Computed values

Within DFT-r2SCAN, the (001) surface plane of tetragonal AgAlMg2S4 (space group I-42m) (terminated by a half layer of Mg, with 2 S beneath) is found to have a perpendicular relaxation of the outermost magnesium atoms away from the slab's central plane of -1.92 Å.
Within r2SCAN with HSE06 band edges, the point defect N_S in tetragonal AcFS (space group P4/nmm) (in the growth environment that most promotes this defect) (remark: further charges may be stable) is found to have a formation energy with the Fermi level at midgap of 2.18 eV.
Within r2SCAN with HSE06 band edges, the point defect S_Si in elemental silicon-I (remark: further charges may be stable) is found to have a number of unpaired spins in charge state +2 of 0.00, a number of unpaired spins in charge state +1 of 1 and a number of unpaired spins in charge state 0 of 0.00.
Within r2SCAN+rVV10, MgAl2S4 (space group R-3m) is found to have an out-of-plane distance between a layer's outermost nuclei of 8.98 Å, a single-layer strain on separation from the parent crystal of 0.0 %, a centre-to-centre layer separation in the crystal of 12.21 Å and a closest atomic contact between neighboring layers of 3.88 Å.
Within r2SCAN+rVV10, rhombohedral As12Sn3Sr14 (space group R3) is found to have a convex hull distance ΔE_hull of 0.0 meV per atom, a cohesive energy of 3.80 eV atom⁻¹, a calculated density of 4.85 g/cm³ and an energy of formation including the spin-orbit interaction of -1.240 eV atom⁻¹.
Within DFT-HSE06, Ca on Zr's site next to Sr on Zr's site in monoclinic ZrO2 (space group P21/c) is found to have a pair binding energy for EF = Ev + Eg/2 (positive = bound) of -0.60 eV and a pair binding energy for n-type limit, EF = Ec (positive = bound) of -0.60 eV.
The point defect V_Ba in cubic Ba2O6SnTi (space group Fm-3m) was studied in r2SCAN with HSE06 band edges, where its spectral width of the emission at room temperature (e⁻ capture, initial q = -1) equals 0.58 eV.
hexagonal O8SiSn6 (space group P63mc) was studied in DFT-r2SCAN, where its nearest-neighbour bond length d(Si–O) equals 1.65 Å and its nearest-neighbour bond length d(Sn–O) equals 2.06 Å.
Within r2SCAN+rVV10 with HSE06 band edges, the point defect Mn_Cd in orthorhombic RbCdCl3 (rubidium cadmium trichloride) (space group Pnma) is found to have a spectral width of the emission at room temperature (e⁻ capture, initial q = +1) of 0.56 eV.
Within DFT-HSE06, a N_S-V_Mo pair in 2H-moly disulfide (space group P63/mmc) (remark: N_S–v_Mo(-1) can rearrange into a lower defect; N_S–v_Mo can rearrange into a lower defect; another spin is within 0.1 eV) is found to have a total spin moment for q = -1 of 0 Bohr magnetons.
Within r2SCAN with HSE06 band edges, the point defect H_i in orthorhombic Ba3CaSi2 (space group Ibam) is found to have a (+/-) charge transition level above the VBM of 0.23 eV and a (+/-) charge transition level below the CBM of 0.12 eV.
The point defect V_Li in monoclinic Li2HfO3 (lithium metahafnate) (space group C2/c) (4e site (0, 0.92, 0.25)) was studied in r2SCAN with HSE06 band edges (remark: further charges may be stable), where its ZPL (e⁻ capture at q = 0) equals 4.87 eV, its lattice relaxation energy for electron capture by the 0 charge state equals 1.54 eV, its mean energy of the phonons coupled to electron capture by a center of charge 0 equals 55 meV, its lower-bound estimate of the Huang–Rhys parameter S for electron trapping in charge state 0 equals 28.1, its configuration-coordinate crossing-point barrier for electron capture by the 0 charge state equals 1.80 eV and its luminescence band maximum for radiative capture of an electron by the defect with charge 0 equals 3.33 eV.
Within r2SCAN+U, the (100) surface of Tl4SrMn3F12 (space group Im-3m) (ending in half a plane of Tl4F2 over F, from the bulk band edges) is found to have an ionization energy of 4.63 eV.
Within r2SCAN+rVV10, the (011) surface plane of triclinic I10IrY6 (space group P-1) (I-terminated, with I (out of YI), I, Y (out of YI), Y and Y beneath) is found to have a mean in-plane tensile surface stress of 0.0 N/m.
Within DFT-r2SCAN, 6H-perovskite Ba3Ir2LaO9 is found to have a net spin moment of 0.07 μ_B/atom.
A dilute Al impurity in eta-Fe3Mo3N was studied in DFT-r2SCAN (remark: it replaces Fe; with a chemical potential of 0.0 eV for the replaced atom), where its solution energy E_sol (elemental solute reference) equals -1.32 eV.
Within DFT-HSE06, a C_N-Ga_i pair in α-gallium mononitride is found to have a pair binding energy for EF = Ev + Eg/2 (positive = bound) of 2.22 eV, a pair binding energy for n-type limit, EF = Ec (positive = bound) of 1.30 eV and a pair binding energy for neutral defects (positive = bound) of 3.71 eV.
Within DFT-r2SCAN, a dilute W impurity in cubic CuPt7 (space group Fm-3m) (remark: it replaces Pt) is found to have a ΔH_soln (at solute saturation) of -0.13 eV and a volume change of the host lattice of -0.1 Å³ per solute atom.
The (010) surface of Ca5Al2Si3O14 (space group C2/c) (ending in 2 O (out of 8 O) over 6 O (out of 8 O) and Ca, from the bulk band edges) was studied in DFT-r2SCAN, where its electron affinity χ equals 0.47 eV.
Within DFT-r2SCAN, the (111) surface plane of magnesium scandium selenide spinel (terminated by a half layer of Sc, with Mg beneath) is found to have a perpendicular relaxation of the outermost scandium atoms away from the slab's central plane of -0.53 Å.
The (114) surface plane of tetragonal Bi2ClGdO4 (space group P4/mmm) (BiO2-terminated, with GdCl beneath, from the bulk band edges) was studied in DFT-r2SCAN, where its electron affinity χ equals 3.91 eV.
The point defect H_i in tetragonal CdMgTe2 (space group I-42d) (in the growth environment that most promotes this defect) was studied in r2SCAN+rVV10 with HSE06 band edges, where its defect formation energy of the +1 charge state for EF at the valence band edge equals 0.95 eV and its defect formation energy of the -1 charge state for EF at the valence band edge equals 3.34 eV.
The neutral point defect V_Ti in tetragonal SiTi2 (space group I4/mcm) (Ti-rich regime) was studied in DFT-r2SCAN, where its defect formation enthalpy ΔHf equals 4.08 eV.
The (100) surface plane of orthorhombic magnesium tin nitride (MgSnN2-terminated, with MgSnN2 beneath) was studied in DFT-r2SCAN, where its γ_surf equals 1.79 J m-2.
A disordered solid solution of V0.75Ti0.25O2 (space group Pmma) was studied in DFT-HSE06 (remark: The cell didn't keep the structure that is given, since the atoms of one kind of site moved 0.11 Å together, so its values are those of a distorted form), where its calculated electronic band gap equals 1.98 eV.
Within DFT-r2SCAN, the (10-10) surface plane of hexagonal AlSb3Zr5 (space group P63/mcm) (Sb-terminated, with Zr beneath) is found to have a γ_surf of 1.19 J m-2.
Within r2SCAN+rVV10 with HSE06 band edges, the point defect F_Se in cubic Se4Tl3V (space group I-43m) is found to have a zero-phonon line (ZPL) for hole capture at q = 0 of 1.47 eV, a relaxation energy E_rel (hole capture, initial charge 0) of 0.36 eV, a mean phonon energy ħω for hole capture at q = 0 of 25 meV, a classical nonradiative hole-trapping barrier (defect charge 0 before capture) of 0.84 eV, an emission peak energy for radiative hole capture in charge state 0 of 1.11 eV and an emission FWHM at room temperature for hole capture in charge state 0 of 0.33 eV.
The (110) surface of BaCu2SnSeS3 (space group P1) (ending in S over S and Cu, from the bulk band edges) was studied in DFT-HSE06, where its electron affinity χ equals 3.95 eV.
The point defect Al_Zr in orthorhombic perovskite strontium zirconium trioxide (space group Pnma) was studied in r2SCAN with HSE06 band edges (remark: further charges may be stable), where its spectral width of the emission at room temperature (e⁻ capture, initial q = 0) equals 0.68 eV.
The point defect Sc_Al in monoclinic Al4O15Sc2Sr6 (space group C2) (4c site (0.19, 0.04, 0.76)) was studied in r2SCAN with HSE06 band edges (remark: further charges may be stable), where its (0/2-) charge transition level above the VBM equals 5.20 eV and its (0/2-) charge transition level below the CBM equals 0.58 eV.
The point defect V_Ca in orthorhombic As6Ca5Ga2 (space group Pbam) (Wyckoff site 4g, x = 0.17, y = 0.51, z = 0, growth conditions minimizing the defect's E_form) was studied in r2SCAN with HSE06 band edges (remark: further charges may be stable), where its defect formation energy of the -2 charge state for EF at the valence band edge equals 1.82 eV.
Within r2SCAN+rVV10 with HSE06 band edges, the point defect H_i in trigonal Al3Cl12Dy (space group P3112) (remark: 4f levels left out) is found to have a (+/-) charge transition level above the VBM of 2.92 eV and a (+/-) charge transition level below the CBM of 2.79 eV.